DFT results

Task: estimate the HSE06 on r²SCAN geometries result for an O atom (bonded to 1 In, 2 Ga and 1 Zn; 3.28 Å from the defect) at interstitial H (charge -1; as a hydroxyl; nearest metals Zn at 2.5 Å, Zn at 2.6 Å, In at 2.6 Å, In at 2.8 Å and Ga at 2.9 Å) in a-InGaZnO4 (remark: such values missed their lab check; a learned potential made the glass; metals trap two of the electrons, and in HSE06 such forms are almost never as stable as charge +1; includes a lasting rearrangement of the glass).
Answer: ¹⁷O C_Q -2.33 MHz